gaseous MnO2Cl, name: chlorodioxomanganese by B2GP-PLYP-D3(BJ)//ωB97X-D3(BJ) (remark: not checked against measurements; the double hybrid and the other functionals disagree; a ground state's spin is unsure; spin-contaminated; this method's vertical and adiabatic electronic energies are in an impossible order, so at least one is poor) => adiabatic electron affinity (EA_a) 1.99 eV
gaseous Fe(CO)3(NCMe), name: (acetonitrile)tricarbonyliron by PBE0-D3(BJ)//ωB97X-D3(BJ) (remark: not checked against measurements; the ion may have a lower form) => adiabatic electron affinity (AEA) for forming the rearranged anion 1.67 eV
gaseous TaF5(NCMe), name: (acetonitrile)pentafluorotantalum by B2GP-PLYP-D3(BJ)//ωB97X-D3(BJ) (remark: not checked against measurements; the ion may have a lower form) => adiabatic electron affinity (EA_a) 1.08 eV
gaseous AlMe2(AsH3), name: (arsine)dimethylaluminium by CCSD(T)//ωB97X-D3(BJ) (remark: not checked against measurements) => adiabatic electron affinity (optimised anion fragmented but still loosely held together) 0.83 eV, anion VDE (anion is a weakly bound complex of fragments) 1.33 eV